Compound  Space group  Theory  Volume [Å³ per atom]
ScIn5GaAl5TeS17  P1, No. 1  HSE  24.6